Calculated properties

antifluorite Rb2O (space group Fm-3m), (110) surface, 4.7 Å film | TM | electron affinity: 1.35 eV
Cd3SeTe2 (space group Cc), (010) slab, 13.5 Å film | hybrid DFT (HSE06) | electron affinity: 3.96 eV
As2In3Sb (space group Cmc21), (110) slab, 8.6 Å film | DFT (r2SCAN) | electron affinity: 3.83 eV
ordered GeS0.4Se0.4Te0.2 (space group R3m), (11-20) slab, 3.9 Å film | DFT-PBEsol | electron affinity: 3.97 eV
In2GaAlSe6 (space group C2/c), (001) surface, 5.3 Å film | DFT (r2SCAN) | electron affinity: 3.94 eV
ordered SnS0.5Se0.5 (space group Pmc21), sheet, 2 layers | HSE06@PBE (remark: doubtful) | electron affinity: 3.34 eV
InHBr (space group C2/m), (010) surface, 13.1 Å film | DFT (LDA) | electron affinity: 3.56 eV
F4Zr (space group P21/c), (001) slab, 15.3 Å film | hybrid DFT (HSE06) | electron affinity: 4.54 eV
Cs2H2S4Th (space group P-1), (110) slab, 9.8 Å film | HSE12s | electron affinity: 1.73 eV
CdPb2SeTe2 (space group Imm2), (010) slab, 6.2 Å film | DFT (r2SCAN) | electron affinity: 3.69 eV
BrClPb (space group Pnma), (110) slab, 7.8 Å film | DFT-PBEsol | electron affinity: 3.43 eV
Ag2Ca3F8 (space group P2/m), (001) slab, 9.6 Å film | DFT (r2SCAN) | electron affinity: 3.38 eV
AlAsIn2N2 (space group Imm2), (100) slab, 7.3 Å film | SOGGA | electron affinity: 4.38 eV
BrCsO3 (space group R3m), (11-20) slab, 16.1 Å film | DFT-PBEsol | electron affinity: 2.51 eV
KBiS2 (space group P-3m1), (10-10) surface, 10.5 Å film | TPSS | electron affinity: 3.30 eV
As3Ga5NP (space group Imm2), (010) slab, 7.6 Å film | WC | electron affinity: 4.51 eV